Simulation summary

With ωB97M-V/SMD//B3LYP-D4, we obtain for the second transition state in the aqueous cleavage of the Si-H bond of Si-H at a corner of a ten-atom cage cut from silicon and capped with H, as on a (111) face (a cluster model of silicon) by water (3 further explicit waters, in pure water, associative path; at this point: Si-H breaks and 2 H transfers) a WBI of the Si–H bond to the leaving group of 0.42, an IAO net charge q(Si) of the central atom of 0.52 e and an IAO-derived partial atomic charge on the H being displaced of -0.30 e.
Calculations on the second transition state in the aqueous cleavage of the Si-H bond of Si(SiH3)(CH3)(OH)-H (a cluster model of silicon with carbon) by OH⁻ (3 further explicit waters, etchant at 1 mol/L, associative path; at this point: Si-H breaks and 2 H transfers) with ωB97M-V/SMD//B3LYP-D4 yield a WBI of the Si–H bond to the leaving group of 0.18, an IAO net charge q(Si) of the central atom of 1.34 e and an IAO-derived partial atomic charge on the H being displaced of -0.48 e.
With ωB97M-V/SMD//B3LYP-D4, we obtain for the second transition state in the aqueous oxidation of the Si-H bond of Si(GeH3)(OH)2-H (a cluster model of SiGe) by HO2⁻ (3 further explicit waters, etchant at 1 mol/L, multistep oxidation; at this point: H-O forms, Si-H breaks and O-O breaks) a WBI of the Si–H bond to the leaving group of 0.58, an IAO net charge q(Si) of the central atom of 1.40 e and an IAO-derived partial atomic charge on the H being displaced of -0.17 e.
Calculations on the intermediate in the aqueous oxidation of the Si-H bond of Si(OH)2F-H by H2O2 (3 further explicit waters, etchant at 1 mol/L, multistep oxidation; at this point: adduct) with ωB97M-V/SMD//B3LYP-D4 yield a WBI of the Si–H bond to the leaving group of 0.81, an IAO net charge q(Si) of the central atom of 1.68 e and an IAO-derived partial atomic charge on the H being displaced of -0.23 e.
Calculations on the first transition state in the aqueous oxidation of the Si-H bond of Si(OSiH3)3-H (a cluster model of silicon's native oxide) by H2O2 with NH3 (3 further explicit waters, etchant at 1 mol/L, its parts already together, multistep oxidation; at this point: Si-O forms) with ωB97M-V/SMD//B3LYP-D4 yield a WBI of the Si–H bond to the leaving group of 0.85, an IAO net charge q(Si) of the central atom of 1.64 e, an IAO-derived partial atomic charge on the H being displaced of -0.19 e and a bond order (Wiberg) of the nascent Si–O bond of 0.12.
Calculations on the fifth transition state in the aqueous oxidation of the Si-H bond of Si(NH2)3-H (a cluster model of hydrogen-rich nitride or polysilazane) by H2O2 (3 further explicit waters, etchant at 1 mol/L, multistep oxidation; at this point: H-O forms, Si-H breaks, O-O breaks and H transfer) with ωB97M-V/SMD//B3LYP-D4 (remark: probably too high, as this functional overestimates saddles with a long O-O bond) yield a WBI of the Si–H bond to the leaving group of 0.52, an IAO net charge q(Si) of the central atom of 1.60 e and an IAO-derived partial atomic charge on the H being displaced of -0.19 e.
With ωB97M-V/SMD//B3LYP-D4, we obtain for aqueous Si(OSiH3)2(SiH3)-H (before any attack on the bond shown by the dash) a WBI of the Si–H bond to the leaving group of 0.88, an IAO net charge q(Si) of the central atom of 1.24 e, an IAO-derived partial atomic charge on the H being displaced of -0.18 e, an E(HOMO) of -9.711 eV and an energy of the lowest unoccupied molecular orbital (which may be diffuse) of 0.897 eV.
Calculations on the intermediate in the aqueous cleavage of the Si-H bond of Si(GeH3)(OH)2-H (a cluster model of SiGe) by water (3 further explicit waters, in pure water, associative path; at this point: adduct) with ωB97M-V/SMD//B3LYP-D4 yield a WBI of the Si–H bond to the leaving group of 0.82, an IAO net charge q(Si) of the central atom of 1.37 e and an IAO-derived partial atomic charge on the H being displaced of -0.23 e.